Computed values

At the HISS level, a V_O–2H complex near the a-SiO₂/β-Ga₂O₃(2̄01) interface (depth 1.0 Å in β-Ga₂O₃ (from interface 1)) (remark: one site in one model; a metastable level in HSE06; the passivant doesn't stay bonded at the defect; its depth differs with its charge; the same calculation in HSE06 missed its lab check) shows a transition level above valence band of β-Ga2O3 (+2/+1) of 4.63 eV.

According to DFT-HSE06, C on O's site near the interface of amorphous Al2O3 on β-Ga2O3(-201) (depth 0.8 Å in β-Ga₂O₃ (from interface 1)) (remark: one site in one model; one charge is only metastable; includes a wider rearrangement of the stack; this method missed its lab check) has a transition level above valence band of β-Ga2O3 (+4/+3) of 4.24 eV.